Simulation summary

Cd₂SeTe (Pmc2₁, No. 26) by r2SCAN -> average volume per atom 32.0 Å³/atom
Ba₂ScSbO₆ (Fm3̄m, No. 225), biaxially strained by +2.25% in the (001) plane, cell otherwise fixed by HSE06+BSE -> binding energy of the lowest zero-momentum exciton 0.482 eV, refractive index at 589 nm including excitonic effects 2.167
SrGeV₂O₈ (P3̄, No. 147) by LDA+U -> orientationally averaged electronic relative permittivity ε_r,∞ 3.948, n_avg (long-wavelength limit, mean over directions) 1.987, Δn (n_e − n_o) -0.064
Ga₇P₅As₂ (R3m, No. 160) by PBE0+SOC -> calculated lowest direct bandgap 2.500 eV
TiVGe2Si2 (C2) by PBEsol -> ΔE_f -0.47 eV per atom
Ta₆O (C2/m, No. 12), +2.4% (001) biaxial strain by r2SCAN -> average volume per atom 16.7 Å³/atom
InAl₂PAs₂ (Immm, No. 71), fixed GaAl₂PAs₂ cell by HSE06 (remark: without LO-TO splitting) -> top zone-centre optical mode 318 cm^-1
Zn₅S₂SeTe₂ (R3m, No. 160) by r2SCAN -> lowest ω_opt(Γ) (< 0 if imaginary) 34.87 cm^-1, lattice thermal conductivity at room temperature, averaged over x, y and z 7.879 W/m·K, lattice thermal conductivity κ_⊥ (normal to c) at room temperature 9.061 W/m·K, κ_l,avg (300 K, no isotope scattering) 8.143 W/m·K